First-principles data

[PBEsol] ZrS₂ (zirconium(IV) sulfide), freestanding sheet, in-plane ε_xx = ε_yy = +3%: electron affinity = 5.94 eV
[HSE06@PBE] Bi2 Ge1 Te4, freestanding sheet (remark: doubtful): electron affinity = 4.12 eV
[HSE06@PBE] Sb2 Sn1 Te4, freestanding sheet, in-plane ε_xx = ε_yy = +1%: electron affinity = 4.17 eV
[PW91] CoCl₂ (cobalt(II) chloride), freestanding sheet, +0.75% uniaxial strain along the shortest lattice vector: electron affinity = 6.07 eV
[HSE06@PBE] Ge2SSe, sheet: electron affinity = 3.06 eV
[r2SCAN] Ni1 O3 P1, freestanding sheet (remark: not the ground state): electron affinity = 5.42 eV
[PBEsol] GaSe (gallium(II) selenide), freestanding sheet, in-plane ε_xx = ε_yy = +0.75%: electron affinity = 3.88 eV
[HSE06] ZnO (zinc(II) oxide), freestanding sheet: electron affinity = 2.66 eV